First-principles data

Within PBEsol, the (10-10) surface plane of Nb2CuAl3 [P63/mmc] (8.8 Å film) is found to have a density of states within about 0.2 eV of the Fermi level of 0.625 states/eV per atom.

The (100) surface plane of BaAuSn [Imm2] (9.9 Å film) was studied in r2SCAN, where its density of states within about 0.2 eV of the Fermi level equals 0.331 states/eV per atom.

Within rev-vdW-DF2, the (010) surface plane of TaRh2 [Cmmm] (11.9 Å film) is found to have a density of states within about 0.2 eV of the Fermi level of 0.594 states/eV per atom.

The (110) surface plane of Ru3Pt5 [P4/mmm] (3.8 Å film) was studied in HSE06 (remark: doubtful), where its density of states within about 0.2 eV of the Fermi level equals 0.724 states/eV per atom.

Ti2VSi6 [C222] was studied in r2SCAN, where its density of states within about 0.2 eV of the Fermi level equals 0.321 states/eV per atom.

Within optB88-vdW, Nb5V [C2/m] is found to have a density of states within about 0.2 eV of the Fermi level of 1.569 states/eV per atom.

Zn2Ga2Al3 [C2/m] was studied in HSE03, where its density of states within about 0.2 eV of the Fermi level equals 0.328 states/eV per atom.

Within HISS, the (100) surface plane of Fe8Pt [I4/mmm] (17.1 Å film) is found to have a density of states within about 0.2 eV of the Fermi level of 0.259 states/eV per atom, a spin polarisation near the Fermi level of -29.44 % and a largest spin moment on one atom of 3.366 μB.